Tl2SbBi in I-42d | r²SCAN+rVV10 | heat of formation: 0.18 eV/atom
RuAl₇ in No. 123 | LDA | atomic volume: 14.8 A^3/atom
Ba2GaAl in R3m | HSE | atomic volume: 40.9 A^3/atom
Si₅C₃ in No. 160, uniaxial ε_[0001] = +2%, ε⊥ = 0 | MACE-MPA-0 (machine-learned potential) (remark: without LO-TO splitting) | highest optical phonon frequency at Γ: 652 cm-1
RbK2AgO2 in I4/mmm | PET-OMat-S (machine-learned potential) | elastic tensor component C44: 0.45 GPa | ν_VRH: 0.409 | longitudinal wave velocity of the polycrystalline aggregate: 3.178 km s⁻¹ | speed of sound (shear waves, polycrystal): 1.247 km s⁻¹ | Debye temperature from elastic constants: 145.6 K
ZnGa₄P₄S in No. 160 | HSE | calculated minimum vertical band gap: 2.402 eV | mh* (harmonic average over directions): 0.290 m_0
Mo2Al2C in P63/mmc | r²SCAN+rVV10+SOC | heat of formation: -0.15 eV/atom
Ti₃Cu₄Ga₂ in No. 189 | GGA-PBEsol | B0: 145 GPa